Computed values

Crystal	Symmetry	Method	Result
potassium barium tin telluride K$_2$BaSnTe$_4$	#121	r²SCAN+rVV10	hole eff. mass (ab plane) 0.66 m0; hole eff. mass (c direction) 4.1 m0
potassium calcium protactinium telluride K$_3$Ca$_2$PaTe$_6$	#12	r²SCAN+rVV10 shifted to the HSE06 gap	calculated absorption edge offset above E$_g$ 0.15 eV; absorption threshold for vertical transitions at α = 10 μm⁻¹ 2.72 eV; direct absorption coefficient at 589 nm 0.00 per μm; photovoltaic efficiency limit of a 0.5 μm film from direct optical transitions 11.4 %
YGaSn$_2$ intermetallic	#123	r2SCAN	plasma frequency 6.29 eV; root mean square (RMS) electron velocity on the Fermi surface 9.71 ×10⁵ m/s; ρλ 13.0 ×10⁻¹⁶ Ω m²; smallest intraband plasma frequency 5.17 eV; maximum plasma frequency 6.78 eV; electrical resistivity times electron mean free path (ρ·λ) for transport along the best axis 11.5 ×10⁻¹⁶ Ω m²
calcium nickel ruthenium phosphide CaNiRuP$_2$	#119	r2SCAN	elastic shear modulus 74.7 GPa; E 183 GPa; Poisson ratio 0.23; crystal density 5.79 g/cc; bulk modulus of elasticity 106 GPa; universal elastic anisotropy index 0.31
HfZrIr2Sb2	Pm	r2SCAN	elastic shear modulus 77.5 GPa; E 201 GPa; Poisson ratio 0.30; crystal density 11.8 g/cc; bulk modulus of elasticity 166 GPa; universal elastic anisotropy index 0.02
Tl4Mn3Cl10	I4/mmm	r²SCAN+U+rVV10	m$_e$* 0.64 m0
calcium zinc fluoride CaZnF$_4$	#36	r2SCAN	elastic shear modulus 24.3 GPa; E 65.9 GPa; Poisson ratio 0.35; crystal density 3.93 g/cc; bulk modulus of elasticity 72.4 GPa; universal elastic anisotropy index 1.6
Al$_2$Se$_3$ (aluminum selenide)	#109	r²SCAN+rVV10	energy separation between the two highest valence bands 0.00 eV